{"compound": "YPtBr", "space_group": "P3̄m1", "method": "DFT-r2SCAN", "density ρ [g cm⁻³]": 7.37, "formation energy with respect to competing phases [meV per atom]": 75, "atomisation energy per atom [eV per atom]": 5.30}
{"compound": "(101̄0) rhodium(III) bromide surface", "space_group": "P6₃/mcm", "method": "r²SCAN+U+rVV10", "E_vac − E_VBM [eV]": 6.3}
{"compound": "IrVO₅", "space_group": "C2/c", "system": "temperature: 300", "method": "Boltzmann equation in PET-OMat, on a structure that the potential relaxed and DFT didn't", "MLIP-BTE average phonon linewidth normalized by frequency at 300 K [%]": 1.86, "relative coherence contribution to the lattice thermal conductivity at 300 K (BTE, machine-learned potential) [%]": 3.67, "τ_4ph⁻¹/τ_tot⁻¹ for heat-carrying phonons at T = 300 K (machine-learned potential, Boltzmann equation) [%]": 10.6, "κ-weighted median phonon MFP (MLIP, BTE, 300 K) [nm]": 35.9}
{"compound": "Ta2Ga5", "space_group": "P4/mbm", "method": "Ziman's formula (on r²SCAN's electron-phonon coupling, with PBEsol's spin-orbit correction)", "relative increase in electron-phonon resistivity with temperature at 300 K in r²SCAN (spin-orbit correction included, if any) [% per K]": 0.349}
{"compound": "Y6Ir5", "space_group": "C2/m", "method": "r²SCAN+rVV10", "formation energy [eV per atom]": -0.7}
{"compound": "tricalcium aluminate", "space_group": "R3̄", "method": "r²SCAN+rVV10", "shear modulus [GPa]": 57, "E-modulus [GPa]": 147, "experiment": "Ca3Al2O6 (Pa-3): Young's modulus = 145 GPa"}
{"compound": "La₅Au₂", "space_group": "C2/c", "method": "DFT-r2SCAN", "shear modulus [GPa]": 13, "E-modulus [GPa]": 35}
{"compound": "InTa₂Se₄", "space_group": "Imm2", "method": "G₀W₀@r²SCAN", "τe at 2 eV (G₀W₀) [fs]": 9.6, "G₀W₀ IMFP for 2 eV electrons [nm]": 3.2, "G₀W₀ IMFP for 5 eV electrons [nm]": 0.8, "τh at 2 eV (G₀W₀) [fs]": 6.5, "G0W0 hole inelastic mean free path at 2 eV [nm]": 1.94}
{"compound": "rock-salt HfN", "space_group": "Fm-3m", "method": "G₀W₀@r²SCAN", "τe at 2 eV (G₀W₀) [fs]": 8.5, "G₀W₀ IMFP for 2 eV electrons [nm]": 9.1, "G₀W₀ IMFP for 5 eV electrons [nm]": 1.4, "τh at 2 eV (G₀W₀) [fs]": 6.7, "G0W0 hole inelastic mean free path at 2 eV [nm]": 6.8}
{"compound": "CuCd₂GaS₄", "space_group": "I4̄2m", "system": "temperature: 300, grain: 20, mass of: Ga, mass: 114.8", "method": "Boltzmann equation in r²SCAN, with Ga's mass set to 114.8", "directionally averaged κL at 300 K from the r2SCAN phonon BTE with one element's mass altered [W m⁻¹ K⁻¹]": 5.91, "largest eigenvalue of κ_lat (r2SCAN, phonon BTE, T = 300 K, one element's mass altered) [W m⁻¹ K⁻¹]": 6.07, "κ_lat along the lowest-conductivity axis (T = 300 K, BTE, r²SCAN, mass of one atomic species changed) [W m⁻¹ K⁻¹]": 5.60, "ratio of maximum to minimum directional lattice thermal conductivity at 300 K from the Boltzmann transport equation with r2SCAN and an altered atomic mass for one element": 1.08, "r2SCAN BTE isotope-pure κph at T = 300 K, averaged over directions, with one element assigned a different mass [W m⁻¹ K⁻¹]": 5.99, "mean relative phonon linewidth at 300 K (BTE, r2SCAN, one element's mass changed) [%]": 2.18}
{"compound": "MgNiGe₂O₆", "space_group": "C2/c", "method": "DFT-r2SCAN", "density ρ [g cm⁻³]": 4.99, "formation energy with respect to competing phases [meV per atom]": 21, "atomisation energy per atom [eV per atom]": 5.05}
{"compound": "orthorhombic ZnGeN2", "space_group": "Pna21", "system": "(110) surface", "method": "DFT-r2SCAN", "E_vac − E_VBM [eV]": 5.1}